First-principles data

Sr2HfSnO6 (P4/mbm) by r2SCAN meta-GGA -> electron band mass 0.38 m0
Al2ScLaO6 (R32, No. 155) by HSE06 hybrid DFT -> theoretical bandgap energy 5.65 eV
alpha-mercuric iodide, ε_biax = +2.4% in the (001) plane by GW (G₀W₀@PBE) -> theoretical lowest direct band-gap energy E_dir 1.912 eV [lab value: unstrained HgI2 (P42/nmc): band gap = 2.13 eV (300 K)]
Li2TaAsO6 (R3) by GLLB-SC -> theoretical bandgap energy 4.78 eV